An In atom (bonded to 6 O; 3.93 Å from the defect) at an O vacancy (charge +2; the missing O was bonded to 3 In and 1 Ga; nearest metals In at 2.0 Å, In at 2.0 Å, Ga at 2.2 Å, In at 2.6 Å and Ga at 3.7 Å) in amorphous oxide of In and Ga in the atomic ratio 3:1 was studied in DFT-r2SCAN (remark: such values missed their lab check, which had only other elements; a learned potential made the glass), where its quadrupole coupling C_Q of ¹¹⁵In equals 136 MHz and its field-gradient asymmetry η equals 0.41.
monolayer α-In2Se3-type AlInTe3 whose planes run Te, Al, Te, In, Te from the bottom (a polar form but with AbBaC stacking, lattice not re-relaxed but taken from the polar form, the one with its fourfold metal below) was studied in DFT (LDA) (remark: not checked against measurements; the gap closes away from the polar form, so it's sensitive to the k-mesh), where its energy relative to the polar form equals 3.10 meV per 5-atom cell.
orthorhombic titanium monosilicide(011) in #62 (FeB type, b < c < a, 17.6 Å slab relaxed in a 1×1 surface cell, cleaved between planes 0.62 Å apart, Si-terminated on both sides, Ti atom 0.85 Å beneath the outermost atom) was studied in DFT-r2SCAN (remark: r2SCAN probably overstates the clean faces' magnetism), where its outward displacement from the bulk site equals -0.09 Å, its lateral displacement from the bulk site equals 0.05 Å, its Bader charge equals 1.16 e, its shortest Ti-Si distance equals 2.535 Å and its atomic magnetic moment equals 0.43 μB.
Within ωB97M-V/SMD//B3LYP-D4 with no outer waters, the aqueous conversion of [Sn(C3H4N2)2(H2O)3]²⁺ (roughly square pyramidal, singlet, ligand bound by 2 ring N, protonated at ring N ×2) to [Sn(C3H4N2)2(H2O)2]²⁺ (seesaw, singlet, ligand bound by 2 ring N, protonated at ring N ×2) (balanced by liquid water; ligand, in any protonation state: pyrazole) (remark: not checked against measurements) is found to have a standard Gibbs energy change at 25 °C of -5.9 kJ/mol.
Within DFT-HSE06, substitutional W on the In site (W_In) in monoclinic indium gallium zinc oxide in #10 (Ga and Zn ordered in rows, charge +1, spin 1, on the In site with 6 O at a mean 2.19 Å, about C2h symmetry, nucleus: Zn with 4 O at 1.96 to 2.04 Å, 3.55 Å from the atom with the most spin, mean of 4 alike) (remark: sensitive to the k-mesh) is found to have a quadrupole coupling eQVzz/h of ⁶⁷Zn of 7.93 MHz, a field-gradient asymmetry η of 0.35, a net spin on the atom (in its Voronoi cell) of 0.002 electrons, a net s spin on the atom (in its PAW sphere) of 0.001 electrons and a net p spin on the atom (in its PAW sphere) of 0.001 electrons.
Within DFT-r2SCAN, a Ga atom (bonded to 5 O; 3.67 Å from the defect) at interstitial H (charge -1; as H on metal; nearest metals Ga at 1.6 Å, Ga at 2.1 Å, Ga at 2.5 Å, Ga at 3.0 Å and Ga at 3.7 Å) in amorphous oxide of Ga and Zn in the atomic ratio 5:1 (remark: such values missed their lab check; a learned potential made the glass; usually not the lowest form at this charge; includes a lasting rearrangement of the glass) is found to have a quadrupole coupling C_Q of ⁷¹Ga of -27.3 MHz and a field-gradient asymmetry η of 0.44.
A N–Ti defect pair (N_i–Ti_Hf) in m-hafnium dioxide (μ_tot(q = +3) = 0 μB, μ_tot(q = +2) = 1 μB, q = +2 in a metastable atomic configuration) was studied in DFT-r2SCAN (remark: it has rearranged away from the named sites; the host also self-traps holes; such barriers missed their lab check, and real ones can be far lower), where its classical capture barrier from the configuration-coordinate curves (hole capture at charge +2) equals 0.94 eV and its Marcus capture barrier (hole capture at charge +2) equals 0.87 eV.
The etch step (*N)2(*NH)Si(NH2) + HF(g) + H2O(g) → (*N)2(*NH)SiF + H2O(g) + NH3(g) (HF replacing NH2, with H2O as the proton's relay) on β-Si3N4(0001) with surface densities of 6.0 NH2/nm² and 6.0 NH/nm² (surface unit cell of 1.50 nm²) was studied in transition-state theory on rev-vdW-DF2//r2SCAN+rVV10 (remark: r2SCAN+rVV10 missed its lab check on barriers; a lower path may exist), where its log10 of the rate constant of crossing the barrier in s⁻¹ (from the adsorbed state, 25 °C) equals -8.8, its log10 of the rate constant of crossing the barrier in s⁻¹ (from the adsorbed state, 250 °C) equals 0.7 and its log10 of the rate constant of crossing the barrier in s⁻¹ (from the adsorbed state, 600 °C) equals 5.9.
An O atom (bonded to 2 Ga and 1 Zn; 2.96 Å from the defect) at an O vacancy (charge 0; the missing O was bonded to 1 In and 2 Zn; nearest metals Zn at 1.6 Å, In at 1.6 Å, Zn at 1.9 Å, Ga at 3.4 Å and Ga at 3.6 Å) in a-In–Ga–Zn–O with cation ratio In:Ga:Zn = 1:2:1 was studied in DFT-r2SCAN (remark: not checked against measurements; a learned potential made the glass; with the core hole its sign may differ), where its initial-state O 1s binding-energy shift (relative to its element's mean in the defect-free film) equals 0.70 eV and its initial-state O 1s binding-energy shift (relative to the same atom without the defect) equals -0.03 eV.
An N atom (bonded to 2 C and Zr, and to Ga of the surface) of intact adsorbed ZrCp(NMe2)3 on bare (110) face of GaAs (adsorption density 0.74 nm⁻²) was studied in r2SCAN ΔSCF on r2SCAN+rVV10 geometries (remark: not checked against measurements), where its core-level N 1s binding-energy shift (relative to N bonded to 2 C and Zr in gaseous ZrCp(NMe2)3, a mean over 3 such atoms) equals 0.44 eV, its initial-state part of the N 1s shift (relative to N bonded to 2 C and Zr in gaseous ZrCp(NMe2)3, a mean over 3 such atoms) equals 2.02 eV and its final-state (screening) part of the N 1s shift (relative to N bonded to 2 C and Zr in gaseous ZrCp(NMe2)3, a mean over 3 such atoms) equals -1.58 eV.
Interstitial Au in zinc-blende BP in F-43m was studied in DFT-r2SCAN, where its distance from the Au atom to its nearest neighbour, B (charge +1) equals 2.01 Å, its distance from the Au atom to its nearest neighbour, B (charge 0) equals 2.02 Å and its distance from the Au atom to its nearest neighbour, B (charge -1) equals 1.95 Å.
A surface O atom (bonded to Al, and to W of the adsorbate; 0.5 Å above the adsorbate-free surface's top heavy atom) beside the adsorbed product of the step WF5* → WF4* + F* (earlier: WF6 dissociates at its bond to F) on clean α-Al2O3(0001) (adsorption density 0.73 nm⁻²) was studied in r2SCAN ΔSCF on r2SCAN+rVV10 geometries (remark: its lab check passed, but had no case like this; the product may have lower forms; less sure, as electrons probably drifted into a level that the hole pulls down), where its core-level O 1s binding energy (from the vacuum level of the adsorbate-free surface, calibrated to one measured line) equals 537.43 eV, its core-level O 1s binding-energy shift (relative to the substrate's own line) equals 2.10 eV and its final-state (screening) part of the O 1s shift (relative to the substrate's own line) equals -0.89 eV.
Within DFT-HSE06, a Sc–O defect pair (Sc_Si–O_C) in 4H-carborundum (at the h site of C and the k site of Si, spin moment 1 μB in charge state 0 and 0 μB in charge state -1) (remark: such barriers missed their lab check, and real ones can be far lower) is found to have a classical capture barrier from the configuration-coordinate curves (electron capture at charge 0) of 0.00 eV, a Marcus capture barrier (electron capture at charge 0) of 0.00 eV, a classical capture barrier from the configuration-coordinate curves (hole capture at charge -1) of 2.02 eV and a Marcus capture barrier (hole capture at charge -1) of 1.71 eV.
Within r2SCAN on r2SCAN+rVV10 geometries, a surface Pt atom (bonded to 9 Pt, and to C of the adsorbate; 1.0 Å below the adsorbate-free surface's top heavy atom; one of 2 alike) beside the adsorbed product of the step Ru(dmbd)(CO)3 → C9H9O3Ru* + H* (Ru(dmbd)(CO)3 dissociates at a C-H bond of one of the diene's methyls; dmbd = 2,3-dimethylbutadiene) on Pt(111) surface with a 1/4 ML (2×2) oxygen overlayer in fcc hollow sites (adsorption density 0.94 nm⁻²) (remark: the program warned about the relaxation's electronic state; the product may have lower forms) is found to have a Bader charge of Pt (ground state) of 0.03 e and a Bader charge of Pt (with the core hole, counting its charge) of 0.10 e.
An O–Mg defect pair (O_P–Mg_In) in zinc-blende indium monophosphide (charge 0, C3v symmetry, local vibrational mode: the 4th highest of 4, 2-fold degenerate, in a phonon gap) was studied in DFT-r2SCAN, where its share of the mode's kinetic energy (on the defect's Mg) equals 0.39, its share of the mode's kinetic energy (on the defect's O) equals 0.11, its share of the mode's kinetic energy (on a P 2.60 Å from the defect's Mg, the highest in share of 3 such) equals 0.04, its share of the mode's kinetic energy (on a P 2.60 Å from the defect's Mg, the 2nd highest in share of 3 such) equals 0.04, its share of the mode's kinetic energy (on a P 2.60 Å from the defect's Mg, the 3rd highest in share of 3 such) equals 0.04 and its share of the mode's kinetic energy (on a nearby In, the higher in share of 2 such) equals 0.03.
the oxidative addition reaction Rh(CH2CHCH2)(CO)2 + SiH2Cl2 → Rh(CH2CHCH2)(SiH2Cl)Cl(CO)2 in the gas phase was studied in PBE0-D3(BJ)//ωB97X-D3(BJ) (remark: the same calculation in ωB97M-V missed its lab check on transition metals' reaction enthalpies; the path may end in a higher isomer of the product), where its reaction enthalpy at 298 K equals 12.0 kJ/mol.
the fragmentation of adsorbed Si3H8 into adsorbed SiH3SiHSiH3 and one hydrogen adatom on the Si-terminated (111) face of C54 TiSi2 precovered with iodine at an areal density of 5.9 atoms/nm² (1.36 nm² surface supercell) was studied in harmonic transition-state theory on RPBE//rev-vdW-DF2 (remark: the surface itself rearranges; the layer rearranges into a higher form than its reference, and a lower one may exist; the layer has a lower arrangement that the search missed), where its log10 of the backward rate constant in s⁻¹ (300 °C, per site at unit coverages) equals 9.5.
The etch step PF3(g) → F (on 2 Zr) + PF2 (on 1 O and 1 Zr), with the surface's Zr-O parted (PF3 breaking its P-F bond) on bare (001) surface of monoclinic ZrO2 (surface unit cell of 1.07 nm²) was studied in ωB97M-V//r2SCAN+rVV10 (remark: not checked against measurements; the surface is metastable, as it has a lower form), where its activation barrier (from the adsorbed state) equals 0.07 eV, its transition-state energy (relative to the separated reactants) equals -0.73 eV, its reverse barrier equals 2.53 eV and its overall barrier (largest rise from any state to a later one) equals 0.07 eV.
Within HISS, a B–As defect pair (B_Ga–As_N) in wurtzite gallium mononitride (spin magnetic moments of 1 and 0 μB in charge states +1 and 0, respectively) (remark: such values missed their lab check) is found to have a vertical emission energy if radiative (electron capture at charge +1) of 2.26 eV, a vertical photoionization energy (electron release from charge 0) of 3.85 eV, a vertical emission energy if radiative (hole capture at charge 0) of 0.20 eV and a vertical photoionization energy (hole release from charge +1) of 1.80 eV.
Within RPBE on r2SCAN geometries, migration of the Co interstitial in tetragonal moly disilicide in #139 (remark: not checked against measurements; may not be converged with the cell's size) is found to have a solution energy at the highest saddle (against bulk Co) of 5.32 eV.
Al(CH3)3 adsorbate on Al/Ni-terminated NiAl(110) with a preadsorbed dmap density of 2.4 nm⁻² (1.64 nm² cell, dmap: 1-dimethylamino-2-propoxide) was studied in rev-vdW-DF2 (remark: the layer has a lower arrangement that the search missed), where its net Bader charge on the adsorbate equals 0.00 e, its work function change on adsorption equals 0.05 eV and its highest harmonic wavenumber of the adsorbate equals 3008 cm-1.
A Zn atom (bonded to 4 O at 1.98 to 2.17 Å and 1 F at 2.19 Å; bonded to the added F; 7.0 Å into the amorphous InGaZnO4 from the other interface) at an O vacancy with added F (charge +1; 6.3 Å into the amorphous InGaZnO4 from the interface) in a stack of amorphous Al2O3 on amorphous InGaZnO4 was studied in r2SCAN ΔSCF on HSE06 geometries (remark: atoms' shifts narrowly missed their lab check; one small model of the interface), where its core-level Zn 2p binding-energy shift (relative to the same atom without the defect) equals 0.51 eV.
Within DD-r2SCAN, a Zn–Ta defect pair (Zn_Sn–Ta_Sn) in tetragonal rutile tin(IV) oxide (most favourable atomic arrangement for each defect charge) (remark: the supercell may bias an open shell's anisotropy; not checked against measurements) is found to have a slope of the formation energy with tensile biaxial strain in the (001) plane (charge +1, Fermi level at the valence band top) of -30 meV/%, a slope of the formation energy with tensile strain under uniaxial stress along [100] (charge +1, Fermi level at the valence band top, minimum over orientations) of -11 meV/% and a slope of the formation energy with tensile strain under uniaxial stress along [100] (charge +1, Fermi level at the valence band top, maximum over orientations) of -1 meV/%.
Al(CH3)2F* dissociation to Al(CH3)2* + F* on the (110) face of Al-terminated D0₂₃ (ZrAl3-type) ZrAl3 was studied in harmonic transition-state theory on RPBE//rev-vdW-DF2, where its log10 of the forward rate constant in s⁻¹ (200 °C) equals 9.0, its log10 of the forward rate constant in s⁻¹ (300 °C) equals 9.8, its log10 of the forward rate constant in s⁻¹ (400 °C) equals 10.4, its log10 of the backward rate constant in s⁻¹ (300 °C, per site at unit coverages) equals 11.1 and its log10 of the reaction probability per collision from the gas (300 °C) equals -2.1.
GaSe-prototype AlS (one layer) over a polar α-In2Se3-prototype Ga2S3 monolayer ((1×1)/(1×1) cell, polar layer strained to fit, dipole directed at the GaSe-type AlS on the fourfold-metal side) was studied in HSE06 on r2SCAN+rVV10 geometries (remark: not checked against measurements), where its computed band gap equals 1.81 eV.
SiH3OCH3* → SiH2OCH3* + H* on Si-terminated HfSi(210) (b < c < a) was studied in harmonic transition-state theory on RPBE//rev-vdW-DF2, where its log10 of the forward rate constant in s⁻¹ (200 °C) equals 12.3, its log10 of the forward rate constant in s⁻¹ (300 °C) equals 12.5, its log10 of the forward rate constant in s⁻¹ (400 °C) equals 12.6, its log10 of the backward rate constant in s⁻¹ (300 °C, per site at unit coverages) equals 13.1 and its log10 of the reaction probability per collision from the gas (300 °C) equals 0.0.
antipolar orthorhombic Pbca HfO2 with 3.12% uncompensated O vacancies on the O sites (pseudomorphic to the polar phase's (111) plane biaxially strained by 0%, adopting its own minimum-energy orientation, Hf32O62 cell) was studied in DFT-PBEsol (remark: not checked against measurements), where its shortest edge of the pseudocubic cell equals 4.999 Å, its middle edge of the pseudocubic cell equals 5.025 Å and its longest edge of the pseudocubic cell equals 5.222 Å.
Within DD-r2SCAN, substitutional Si on the Hf site (Si_Hf) in hafnium zirconate in #7 (μ_tot(q = 0) = 0 μB, μ_tot(q = -1) = 1 μB, q = 0 in a metastable atomic configuration) (remark: such values missed their lab check) is found to have a vertical photoionization energy (electron release from charge -1) of 3.35 eV.
A substrate-free layer, 0.65 nm thick, parallel to the (111) plane of cubic hafnium(III) nitride in #225 (5-atomic-layer slab with two Hf-terminated surfaces) was studied in DFT-r2SCAN (remark: this method missed its lab check on elements' work functions; magnetic here, unlike the bulk, perhaps spuriously), where its work function equals 4.48 eV.
(0001) cleavage with Au replacing Co atoms at the fracture plane in hexagonal cobalt metal in #194 (Au coverage 4.78 atoms nm⁻² or 1 per 4 primitive 1×1 cells, no net cell charge, cleavage through a 1.98 Å interlayer gap) was studied in r2SCAN on rescaled PBEsol geometries (remark: the same calculation in PBEsol missed its lab check), where its change in the relaxed work of separation per Au atom (its segregation energy from the crystal to the new surface, negative if it embrittles) equals -1.25 eV and its relative change in the relaxed work of separation (from the pure crystal's) equals -21.7 %.
the gas-phase adduct of InCl3 with H2O2 preceding protonolysis to In(OOH)Cl2 and HCl (S = 0) was studied in ωB97X-D3(BJ), where its In-Cl distance (bond that the reaction breaks) equals 2.33 Å, its In-Cl Mayer bond order (bond that the reaction breaks) equals 0.92, its H-O distance (bond that the reaction breaks) equals 0.98 Å, its H-O Mayer bond order (bond that the reaction breaks) equals 0.92, its In-O distance (bond that the reaction forms) equals 2.31 Å and its In-O Mayer bond order (bond that the reaction forms) equals 0.33.
Within ωB97M(2) with measured sublimation enthalpies, the reaction W(CH3)6(g) + 3 H2(g) → W(s) + 6 CH4(g) (remark: the same calculation in ωB97M-V missed its lab check) is found to have a reaction enthalpy at 298 K of -7.15 eV.